Mn2FeAuN (P4/mmm, tetragonal) by r2SCAN => modulus of the Mn atomic spin moment with SO coupling 3.29 μ_B, modulus of the Fe atomic spin moment with SO coupling 2.44 μ_B, net μ_spin (SOC) 9.86 μB per formula unit
Sm3HoO6 (R-3, rhombohedral) by r2SCAN => Bader partial charge averaged over Sm sites 2.16 e, Bader partial charge averaged over Ho sites 2.15 e, Bader partial charge averaged over O sites -1.44 e